Calculated properties

compound; symmetry; case; theory; remark; result
monoclinic Ti10CuSb5; #5; Zr on the Ti site (6-fold site), site fraction 1/20; HSE06; -; N(E) within ~0.4 eV of E_F 0.543 states/eV per atom
monoclinic CoNi3Ge4; #6; neutral vacancy on the Co sublattice, 32-atom simulation cell; HSE06; -; N(E) within ~0.4 eV of E_F 0.222 states/eV per atom
In2NAs; Pmc21; -; WC; -; N(E) within ~0.4 eV of E_F 0.089 states/eV per atom
orthorhombic Hf3Co2Ge3; #63; -; r²SCAN; -; N(E) within ~0.4 eV of E_F 0.630 states/eV per atom
rhombohedral La8P3NS3; #166; Se on the S site, site fraction 1/6; PBEsol; -; N(E) within ~0.4 eV of E_F 0.614 states/eV per atom
monoclinic NbW4S8Se2; #8; -; TASK; -; N(E) within ~0.4 eV of E_F 0.224 states/eV per atom
rhombohedral AgCu; #166; Ni on the Cu site (site 2 of 3), 20% Ni doping; PBEsol; -; "N(E) within ~0.4 eV of E_F 0.455 states/eV per atom; spin polarisation near the Fermi level -10.28 %; total magnetic moment per cell 0.187 μB; highest spin magnetic moment among all atomic sites 0.205 μB"
tetragonal Ir2RhGa4; #139; neutral Rh-on-Ir antisite defect, 28-atom simulation cell; PBEsol; -; N(E) within ~0.4 eV of E_F 0.441 states/eV per atom
monoclinic La4SbN2; #11; neutral vacancy on the La sublattice (16-fold site), 28-atom simulation cell; PBEsol; -; N(E) within ~0.4 eV of E_F 0.586 states/eV per atom
Rh12CoNi3; P4/mmm; Ir substituting for Rh (site 1 of 5), 8.33% Ir; r²SCAN; -; "N(E) within ~0.4 eV of E_F 1.085 states/eV per atom; spin polarisation near the Fermi level -20.39 %; highest spin magnetic moment among all atomic sites 2.132 μB"
rock-salt cadmium(II) oxide; -; -; r²SCAN; doubtful: the average over energy may be far from the value at the Fermi level itself, and can even change the other way; N(E) within ~0.4 eV of E_F 0.168 states/eV per atom
SrNi4Cu8; I4/mmm; Co substituting for Cu (9-fold site), 12.5% Co; r²SCAN; -; "N(E) within ~0.4 eV of E_F 0.631 states/eV per atom; spin polarisation near the Fermi level -38.30 %; total magnetic moment per cell 3.069 μB; highest spin magnetic moment among all atomic sites 2.009 μB"
VRu2Si; P4/mmm; Ti substituting for V, 1 in 8; PBEsol; doubtful; "N(E) within ~0.4 eV of E_F 0.879 states/eV per atom; spin polarisation near the Fermi level 6.19 %; total magnetic moment per cell 0.861 μB; highest spin magnetic moment among all atomic sites 0.610 μB"
tetragonal ZrNbZn6; #123; -; HSE06; -; N(E) within ~0.4 eV of E_F 0.380 states/eV per atom
RhZnSb; F-43m; neutral Sb vacancy, 24-atom cell; r²SCAN; -; N(E) within ~0.4 eV of E_F 0.505 states/eV per atom
Zr3C2S; P63/mmc; neutral C vacancy, 48-atom cell; HSE06; -; N(E) within ~0.4 eV of E_F 0.227 states/eV per atom